Compound, Theory, Interface separation energy [J/m^2], Shortest nearest-neighbour distance across the interface [Å], Interface dipole barrier [eV]
B1 MgO(100) on orthorhombic BaCeO3(001), r2SCAN+rVV10, 0.867, 2.07, 0.345
scheelite-type CaWO4(001) on TiO2(112) [I41/amd], r2SCAN+rVV10, 1.49, 2.17, -0.795
"Fm-3m NaCl(110) on Pnma GeSe(001), fit 2", r2SCAN+rVV10, 0.265, 3.12, -0.161
orthorhombic Si2N2O(110) on K2NiF4-type Ba2ZrS4(001), r2SCAN+rVV10, 2.00, 2.12, 2.19